Simulation summary

adsorbed CH₃CHC(O)CHCHCHCH on Rh(111) by r2SCAN+rVV10//rev-vdW-DF2 (remark: the same calculation in rev-vdW-DF2 missed its lab check; the slab's lower magnetic state isn't used) → ΔE_form with CH₄, H₂O and H₂ gases as the energy reference 5.92 eV
gas-phase dissociative electron attachment e⁻ + PhCOOH → Ph⁻ + HOCO, parent molecule: benzoic acid by ωB97M-V//ωB97X-D3(BJ) (remark: not checked against measurements) → 0 K thermochemical threshold energy 3.55 eV
gas-phase reaction GeH3(OMe) → GeH4 + HCHO by CCSD(T)//PBE0-D3(BJ) (remark: not checked against measurements) → enthalpy of reaction at 298 K 100.1 kJ/mol
OH-covered Cu₂O(100) (5.6 bridging OH per nm²), a model for native Cu oxide, reaction Ru(EtCp)2 → Ru(EtCp)* + EtCp* (Ru(EtCp)2 = bis(ethylcyclopentadienyl)ruthenium), at a gas pressure of 10 Pa, in a 1.43 nm² simulation cell by transition-state theory on r2SCAN+rVV10 (remark: this method missed its lab check on sticking probabilities; the product can fall back, so it assumes a further step that takes 1 s; the saddle may be that of another motion; with estimated vibrations) → log10(net TOF / s⁻¹) at 150 °C, without competing reactions -33.5, log10(net TOF / s⁻¹) at 250 °C, without competing reactions -29.7, log10(net TOF / s⁻¹) at 350 °C, without competing reactions -27.1, log10(net TOF / s⁻¹) at 450 °C, without competing reactions -25.2